| formula | symmetry | system | observed | theory | remark | result |
|---|---|---|---|---|---|---|
| trigonal SnCd<sub>2</sub>S<sub>2</sub>Se | P3m1 | - | - | GGA-PBE | - | frequency of the lowest Γ-point optical mode (negative values denote imaginary frequencies) 36.33 cm-1 |
| cubic SnSe | Pm-3m | - | SnSe (Pnma): formation enthalpy = -88.6 kJ/mol | GGA-PBEsol | - | formation enthalpy -0.24 eV atom⁻¹ |
| orthorhombic Cu<sub>5</sub>Mg<sub>3</sub> | C222 | uniaxial strain ε = +1% along [001] | - | GGA-PBEsol | - | a 5.303 angstrom; lattice parameter b 7.811 angstrom; unit cell dimension c 5.378 angstrom; calculated density 5.825 g cm⁻³; avg. NN distance r<sub>NN</sub> 2.622 angstrom; shortest Mg nearest-neighbour distance 2.599 angstrom |
| NiTi2S2Se2 | Cm | -3% uniaxial strain along [100] | - | GFN1-xTB (tight binding) | doubtful: it relaxed to a cell whose proportions differ from the given one's by over 8% | volume per atom 17.5 Å³/atom |
| rhombohedral Hf<sub>2</sub>CN | R-3m | uniaxial strain ε = -0.5% along [100] | - | GGA-PBE | - | strain averaged over the two transverse directions 0.107 % |
| tetragonal PbTiO3 | P4mm | - | highest zone-centre phonon = 794 cm⁻¹ (tetragonal, single crystal, A1(LO3) mode, Raman) | GGA-PBE | without LO-TO splitting | ω<sub>max</sub>(Γ) 750 cm-1 |
| InBAsSb | R3m | - | - | PET-OMAD-S (machine-learned potential) | - | frequency of the lowest Γ-point optical mode (negative values denote imaginary frequencies) 54.39 cm-1 |
| hexagonal AlB<sub>5</sub>N<sub>6</sub> | P-62m | uniaxial strain ε = -3% along [1-100] | - | GFN1-xTB (tight binding) | - | volume per atom 10.1 Å³/atom |
| HfCo6Ge3Si3 | P-6m2 | at 6 GPa | - | LDA | - | DOS near E<sub>F</sub> (about ±0.4 eV) 0.633 states/eV per atom |
| Y2ScInN4 | Cm | -0.75% uniaxial strain along [100] | - | PET-OMAD-S (machine-learned potential) | - | volume per atom 13.1 Å³/atom |
| orthorhombic PbCsClI<sub>2</sub> | Pmmm | P = 1 GPa | - | GGA-PBE | - | CBM effective mass 0.80 m_e |
| trigonal AlGaN<sub>2</sub> | P3m1 | uniaxial strain ε = -0.75% along [11-20] | - | HSE06@PBE | - | calculated band gap E<sub>g</sub> 4.38 eV |
| MgZnSnO4 | Imma | - | - | HSE06@PBE | - | calculated band gap E<sub>g</sub> 2.76 eV |
| hexagonal Sc<sub>2</sub>MgC<sub>2</sub> | P-6m2 | - | - | HSEsol | - | calculated E<sub>g</sub>^dir 0.694 eV |
| orthorhombic BaI<sub>2</sub> | - | - | - | GGA-PBEsol | without LO-TO splitting | ω<sub>max</sub>(Γ) 122 cm-1 |
| Hf2CoCu | P4/mmm | - | - | GGA-PBEsol | - | calculated band gap E<sub>g</sub> 0.00 eV |